Computed values

DFT (PBE) predicts that LiWO2 in R-3m has a density of states at the Fermi energy of 0.208 states/eV per atom and an average Fermi velocity of 8.217 10⁵ m/s.
MACE-MPA-0 (machine-learned potential) gives Pt2NCl in P-4m2 a lowest optical-branch frequency at the BZ center (negative for an imaginary mode) of 64.96 cm-1.
rSCAN gives ordered VTa0.5Nb0.5O4 in Immm (ε_[001] = +1.6%, uniaxial) a computed bandgap energy of 0.00 eV.
optB88-vdW predicts that MoCoSi in F-43m has a lowest optical-branch frequency at the BZ center (negative for an imaginary mode) of 271.4 cm-1.
GFN1-xTB (tight binding) gives InGa3Al2As6 in P3m1 ((11-20) plane strained biaxially by +1%) a strain-induced change in total energy of 1.557 meV per atom and a direction-averaged in-plane stress σip (positive for tension) of 1.091 GPa.
DFT (PBE) gives CeTi2Ge2Sb in P4mm a net magnetization of 0.16 μB per atom.
PBE+U predicts that Eu2Au2Al in P4/mbm has a lattice parameter a of 7.721 angstrom and a length of lattice vector c of 4.394 angstrom.
r2SCAN meta-GGA predicts that ordered Si1.5Sn0.5C in P3m1 ((0001) plane strained biaxially by +2.4%) has a mean atomic volume of 16.4 Å^3/atom.
DFT (PBE) gives TaMoO4 in P2_1/c (sheared by +1.12% between the [001] and [010] axes) a largest local spin magnetic moment μ_spin of 2.359 μ_B, a strain-induced change in total energy of 0.413 meV per atom and a τ_shear of 1.092 GPa.
As measured, CdGa2S4 (I-4) has a smallest direct gap of 3.25 eV (thiogallate, 300 K, forbidden transition, optical). r2SCAN meta-GGA gives defect chalcopyrite CdGa2S4 in I-4 a computed smallest direct gap of 2.523 eV.
DFT (PBEsol) gives LiNbCl6 in R-3 (ε = -2.4% along [0001], all other strain components zero) a directionally averaged hole effective mass (harmonic mean) of 0.907 mₑ, a strain-induced change in total energy of 3.000 meV per atom and a uniaxial stress σ (positive in tension) of -1.115 GPa.
rigid-ion Morse (force field) gives MgCr2O4 in Cmc2_1 (ε_[001] = +1%, uniaxial) a strain-induced change in total energy of 0.914 meV per atom and a uniaxial stress σ (positive in tension) of 3.050 GPa.